We ran r2SCAN meta-GGA on Sr2ZnZrS5 (Cmc21) and found that its K0 is 52 GPa.
When La3SnO (Cmmm) is calculated with r2SCAN+rVV10, the K0 is 65 GPa.
When Sr2NiRh3Ga4 (P-4m2) is calculated with r2SCAN meta-GGA, the K0 is 102 GPa.
We ran r2SCAN meta-GGA on orthorhombic CaAu2Si (#63) and found that its K0 is 88 GPa.